Simulation summary

DFT (PBEsol) run on TiHf2CN2 (P-3m1, no. 164), on the lattice of Hf2ZrCN2 finished: resistivity times mean free path, ρλ (along c) = 12.09 10⁻¹⁶ Ω m²
rev-vdW-DF2 run on B1 titanium carbide, -1.2% biaxial strain in the (001) plane finished: resistivity times mean free path, ρλ (along c) = 22.92 10⁻¹⁶ Ω m², energy relative to the unstrained cell = 5.711 meV/atom, mean in-plane stress, positive in tension = -7.667 GPa
DFT (PBEsol) run on Zr2Mo2CN (I-4m2) finished: resistivity times mean free path, ρλ (along c) = 19.61 10⁻¹⁶ Ω m², Poisson's ratio (Hill average) = 0.309, longitudinal speed of sound in a polycrystal = 6.085 km/s, transverse speed of sound in a polycrystal = 3.200 km/s, elastic Debye temperature = 441.2 K
DFT (PBEsol) run on CoSn2 (I4/mcm, no. 140) finished: resistivity times mean free path, ρλ (along c) = 19.77 10⁻¹⁶ Ω m²
DFT (r2SCAN) run on hexagonal WC (P-6m2) finished: resistivity times mean free path, ρλ (along c) = 31.44 10⁻¹⁶ Ω m²
DFT (r2SCAN) run on hexagonal close-packed zinc finished: resistivity times mean free path, ρλ (along c) = 7.499 10⁻¹⁶ Ω m²
DFT (r2SCAN) run on Ru2LaSi2 (I4/mmm, no. 139) finished: resistivity times mean free path, ρλ (along c) = 10.29 10⁻¹⁶ Ω m²
DFT (PBEsol) run on NbSiAs (P4/nmm), -3.6% biaxial strain in the (001) plane, other dimensions held finished: resistivity times mean free path, ρλ (along c) = 48.70 10⁻¹⁶ Ω m², energy relative to the unstrained cell = 57.70 meV/atom, mean in-plane stress, positive in tension = -17.65 GPa